Calculated properties

HSE06 predicts that the CsMoTeO<sub>6</sub> (11-20) surface [#149] (10.7 Å film) (remark: doubtful: it includes the strain energy of another functional's geometry) has an E<sub>surf</sub> of -0.3 J m-2.
HSE06 predicts that the Mo<sub>5</sub>Al<sub>3</sub> (001) surface [#140] (6.6 Å film) has an electron work function of 4.8 eV.
PBEsol predicts that Ga<sub>3</sub>AlB<sub>3</sub>N<sub>7</sub> [#160] has a bulk modulus B of 236 GPa.
HSE12s predicts that the (010) surface of Al5As2Sb3 [Cm] (8.4 Å film) has a calculated bandgap of 1.4 eV.